Simulation summary

[PBE0-D3(BJ) on r2SCAN+rVV10 geometries] a-SiOₓ (x = 1.5, Si44O66 model), reaction Si-Si + H2 → Si-H + H-Si of one molecule with one Si-Si bond, one 2.36 Å bond screened for low saddle-point energy, nearest neighbours 2 O plus 2 Si for the attacked Si and 2 O plus 2 Si for the leaving Si, whose remaining bonds lie 97°, 115° and 117° from this one (remark: the glass is a bond-switching model; the highest of 2 saddles): calculated Γ-point band gap of the cell at the transition state = 4.42 eV
[PBE0-D3(BJ) on r2SCAN+rVV10 geometries] amorphous CaMgSi2O6, reaction Si-O + HF → Si-F + H-O of one molecule with one Si-O bond, at one 1.91 Å bond picked for a low product, with the attacked Si bonded to 5 O, and the leaving O to 2 Si and 1 Mg at angles of 93° and 138° to the bond (remark: a learned potential made the glass; the molecule splits at another bond first): calculated zone-center band gap of the reacted supercell = 6.35 eV